{"compound": "amorphous In-Ga-Zn oxide (In:Ga:Zn = 2:2:1)", "system": "O atom (bonded to 1 In and 2 Ga; to 1 In, 2 Ga and 1 Zn without the defect; 2.64 Å from the defect) at interstitial H (charge -1; as H on metal; nearest metals Ga at 1.7 Å, Zn at 1.7 Å, In at 3.0 Å, Ga at 3.0 Å and In at 3.2 Å)", "method": "HSE06 on r2SCAN geometries", "remark": "such values missed their lab check; a learned potential made the glass; usually not the lowest form at this charge; includes a lasting rearrangement of the glass", "quadrupole coupling C_Q of ¹⁷O [MHz]": 5.09}
{"compound": "InGaZnO₄ (amorphous)", "system": "O atom (bonded to 2 In and 1 Ga; 2.85 Å from the defect) at an O vacancy holding two H (charge +2; as one H on metal and a hydroxyl; the missing O was bonded to 1 In, 1 Ga and 1 Zn; nearest metals Ga at 1.8 Å, In at 2.4 Å, Zn at 2.5 Å, Zn at 3.0 Å and Ga at 3.6 Å)", "method": "HSE06 on r2SCAN geometries", "remark": "such values missed their lab check; a learned potential made the glass", "quadrupole coupling C_Q of ¹⁷O [MHz]": 4.72}
{"compound": "amorphous InGaO_x (In/Ga = 1/1)", "system": "O atom (bonded to 3 In and 1 Ga; to 2 In and 1 Ga without the defect; 3.63 Å from the defect) at interstitial H (charge -1; as a hydroxyl; nearest metals Ga at 2.5 Å, Ga at 2.5 Å, Ga at 2.5 Å, In at 2.5 Å and Ga at 3.1 Å)", "method": "r2SCAN meta-GGA", "remark": "such values missed their lab check; a learned potential made the glass; metals trap two of the electrons, and in HSE06 such forms are almost never as stable as charge +1; includes a lasting rearrangement of the glass", "quadrupole coupling C_Q of ¹⁷O [MHz]": 4.58, "field-gradient asymmetry η": 0.64}
{"compound": "amorphous InZnO_x (In/Zn = 1/3)", "system": "O atom (bonded to 1 In and 3 Zn; to 1 In and 4 Zn without the defect; 3.22 Å from the defect) at an O vacancy holding one H (charge -1; as H on metal; the missing O was bonded to 1 In and 3 Zn; nearest metals Zn at 1.5 Å, Zn at 1.7 Å, Zn at 1.8 Å, Zn at 2.6 Å and Zn at 2.9 Å)", "method": "HSE06 on r2SCAN geometries", "remark": "such values missed their lab check; a learned potential made the glass; metals trap two of the electrons, and in HSE06 such forms are almost never as stable as charge +1", "quadrupole coupling C_Q of ¹⁷O [MHz]": -3.50}
{"compound": "a-In–Ga–Zn–O with cation ratio In:Ga:Zn = 10:1:1", "system": "O atom (bonded to 3 In and 1 Zn; 3.84 Å from the defect) at an O vacancy (charge +2; the missing O was bonded to 4 In; nearest metals In at 2.1 Å, In at 2.4 Å, In at 2.6 Å, In at 2.6 Å and Zn at 3.4 Å)", "method": "HSE06 on r2SCAN geometries", "remark": "such values missed their lab check; a learned potential made the glass", "quadrupole coupling C_Q of ¹⁷O [MHz]": -2.89}
{"compound": "a-In–Ga–Zn–O with cation ratio In:Ga:Zn = 1:2:1", "system": "O atom (bonded to 1 In and 2 Ga at 1.83 to 2.13 Å), pristine, quenched model 3", "method": "r2SCAN meta-GGA", "remark": "such values missed their lab check; a learned potential made the glass", "quadrupole coupling C_Q of ¹⁷O [MHz]": 3.44, "field-gradient asymmetry η": 0.64}
{"compound": "a-In–Ga–Zn–O with cation ratio In:Ga:Zn = 3:1:2", "system": "O atom (bonded to 1 In and 3 Ga at 1.95 to 2.26 Å), pristine, quenched model 2", "method": "r2SCAN meta-GGA", "remark": "such values missed their lab check; a learned potential made the glass", "quadrupole coupling C_Q of ¹⁷O [MHz]": 1.69, "field-gradient asymmetry η": 0.63}
{"compound": "amorphous In-Zn oxide (In:Zn = 1:5)", "system": "O atom (bonded to 1 In and 3 Zn at 1.94 to 2.14 Å), defect-free, quenched sample 2", "method": "r2SCAN with semicore states", "remark": "such values missed their lab check; a learned potential made the glass", "quadrupole coupling C_Q of ¹⁷O [MHz]": 1.56}